With GGA-PBE, we obtain for ScZrBi (I4/mmm, No. 139) a cell volume per atom of 24.4 Å³ per atom.